formula	symmetry	method	remark	formation energy [eV/atom]
Au8PbGe3	P-4m2, No. 115	r²SCAN	-	0.21
K2Li8TaNbO10	P1	vdW-DF2	doubtful: it includes the strain energy of another functional's geometry	-2.60
In2AlN3	Cmc21, No. 36	PBE	-	-0.33
Pt2Pd3	Immm, No. 71	PBEsol	doubtful: it includes the strain energy of another functional's geometry	0.00
In3P2As	I-4m2, No. 119	PET-OMAD-S (machine-learned potential)	-	-0.20
MgZnO2	P3m1, No. 156	PBEsol	-	-2.10
HfWC	P3m1, No. 156	PBEsol	-	-0.45
MgZn5GaAl3O12	Cm, No. 8	PBE	-	-2.03